DFT results

Ni2In3 (P-3m1) by DFT (LDA) → density of electronic states g(E) within roughly 0.2 eV on either side of the Fermi level 0.332 states/eV per atom
ordered Mg0.25Cd0.25Zn0.5O (#46) by TPSS (remark: doubtful: it includes the strain energy of another functional's geometry) → formation energy -1.59 eV atom⁻¹
cubic NaTaO3 (Pm-3m), +3% biaxial strain in the (001) plane, other dimensions held by DFT-r2SCAN (remark: doubtful) → effective mass of electrons 0.44 m_0
ordered Hf0.6Zr0.4STe (#156), +1% equibiaxial strain in (0001) by PBE+D3(BJ) → V/N 25.5 Å^3/atom
ordered Sn0.5Si0.25Ge0.25O2 (#71) by GLLB-SC → mh* (harmonic average over directions) 1.593 m_0
ordered Cd0.5Zn0.5SnO3 (#146) by DFT-r2SCAN → V/N 12.1 Å^3/atom
Ge5OSe4 (#139) by SevenNet-l3i5 (machine-learned potential) → formation energy -0.21 eV atom⁻¹
GaB2N2P (#156), constrained to the AlB2N2P lattice by DFT-PBEsol → calculated smallest valence-to-conduction band gap at the same k-point 0.814 eV
LaYTa2O8 (#5), +1.5% equibiaxial strain in (001) by PBE0@PBE → calculated smallest valence-to-conduction band gap at the same k-point 6.926 eV
ScCoTe (#215) by DFT-PBE (remark: doubtful: it includes the strain energy of another functional's geometry) → formation energy -0.28 eV atom⁻¹
Hf2ZrSnO8 (P1), +2.4% uniaxial strain along [001] by DFT-PBEsol → energy difference ΔE with respect to the unstrained lattice 4.456 meV/atom, σ_uniaxial (tensile > 0) 5.316 GPa
CuAu-type NiPt by DFT-PBEsol (remark: doubtful) → elastic modulus C11 413.5 GPa, ν_VRH 0.318, polycrystalline longitudinal sound velocity 4.849 km/s
Pb2SO5 (C2/m), +2% biaxial strain in the (001) plane, other dimensions held by DFT-r2SCAN → calculated bandgap energy 3.57 eV
Nb3NiZn (I4mm), -1.6% uniaxial strain along [100] by DFT-PBE → cell parameter along the c axis 14.80 Å, calculated density 8.407 g/cm^3, average nearest-neighbour interatomic distance 2.717 Å, shortest Ni–neighbor distance in the first coordination shell 2.649 Å, largest Ni–ligand distance in the first coordination shell 3.318 Å, mean lateral strain ε_lat 0.608 %
ordered In0.75Ga0.25P (#215), -3% equibiaxial strain in (001) by DFT-PBEsol → calculated density 4.800 g/cm^3, average nearest-neighbour interatomic distance 2.420 Å, shortest P–neighbor distance in the first coordination shell 2.363 Å, largest P–ligand distance in the first coordination shell 2.516 Å, εzz (z normal to the (001) plane) 3.124 %
Zn2Cd4SeTe5 (#25), +2.4% equibiaxial strain in (010) by SevenNet-0+D3(BJ) (machine-learned potential) → V/N 32.0 Å^3/atom